{"compound": "Sn2GeC5", "space_group": "Imm2, no. 44", "method": "rMS-RPBEl", "density of electronic states g(E) within roughly 0.4 eV on either side of the Fermi level [states/eV per atom]": 0.245}